Simulation summary

optB88-vdW//rev-vdW-DF2 gives (CH3)3CNH2 adsorbed on Ru(0001) precovered with 1,5-cyclooctadiene at 1.3 molecules per nm² (1.59 nm² cell, cod: 1,5-cyclooctadiene) (remark: the same calculation in rev-vdW-DF2 missed its lab check on clean surfaces) an adsorption energy (negative if bound) of -1.35 eV.
RPBE//rev-vdW-DF2 gives BH2I on Mo(111) (remark: the same calculation in rev-vdW-DF2 missed its lab check; some starts fell apart, so it may be short-lived) an adsorption energy (negative if bound) of -0.13 eV and a formation energy (against BH3(g), HI(g) and H2(g)) of -0.80 eV.